Calculated properties

* monoclinic Li3As11 [No. 8]: hybrid DFT (HSE06) calculated E_gap 1.18 eV
* CHN5O3 [Cc]: hybrid DFT (HSE06) calculated E_gap 4.65 eV